r²SCAN+rVV10 run on orthorhombic Ta3VPt8Ni4 (I222, orthorhombic) (remark: doubtful: it includes the strain energy of another functional's geometry) finished: energy of mixing ΔE_mix (reference states: TaPt2Ni and VPt2Ni, both in space group I-4m2) = 1.157 meV per atom